Simulation summary

r²SCAN run on TiTaNbC3 (space group #107), +0.8% (001) biaxial strain finished: cell parameter a = 3.162 Å, cell length c = 13.24 Å, D_calc = 8.976 g/cc, mean nearest-neighbor separation = 2.169 Å, shortest Ti–X distance (X in the first shell) = 2.178 Å, longest Ti bond length in the first coordination shell = 2.236 Å
GGA-PBE run on Hf4CoCu (space group #12) finished: cell parameter a = 11.27 Å, b lattice parameter = 3.181 Å, cell length c = 6.383 Å, D_calc = 12.67 g/cc, mean nearest-neighbor separation = 2.781 Å, lattice angle β of the conventional cell = 106.6 degrees
GGA-PBEsol run on W2MoS6O3 (space group #65), P = 2 GPa finished: cell parameter a = 9.036 Å, b lattice parameter = 15.66 Å, cell length c = 3.755 Å, D_calc = 4.401 g/cc, mean nearest-neighbor separation = 2.103 Å, shortest O–X distance (X in the first shell) = 1.878 Å
GGA-PBEsol run on MgCdZnO3 (space group #156) finished: cell parameter a = 3.312 Å, cell length c = 8.291 Å, D_calc = 5.272 g/cc, mean nearest-neighbor separation = 1.994 Å
GGA-PBEsol run on GeSi2N4 (space group #11), uniaxial strain ∥ [010]: -1% finished: cell parameter a = 7.758 Å, b lattice parameter = 2.935 Å, cell length c = 7.789 Å, D_calc = 3.983 g/cc, mean nearest-neighbor separation = 1.747 Å, shortest Ge–X distance (X in the first shell) = 1.810 Å
GGA-PBE run on Y3Co2Sn5Ge2 (space group #65) finished: cell parameter a = 4.625 Å, b lattice parameter = 26.70 Å, cell length c = 4.258 Å
GGA-PBE run on Nb7Ni6 mu phase, +2% (0001) biaxial strain finished: cell parameter a = 5.026 Å, cell length c = 26.52 Å, D_calc = 8.609 g/cc, mean nearest-neighbor separation = 2.572 Å, shortest Nb–X distance (X in the first shell) = 2.551 Å, longest Nb bond length in the first coordination shell = 3.196 Å
r²SCAN run on In3GaTe3Se (space group #71), uniaxial strain ∥ [100]: +1.6% finished: cell parameter a = 6.169 Å, b lattice parameter = 6.108 Å, cell length c = 11.98 Å, D_calc = 6.446 g/cc, mean nearest-neighbor separation = 2.941 Å, shortest Te–X distance (X in the first shell) = 2.959 Å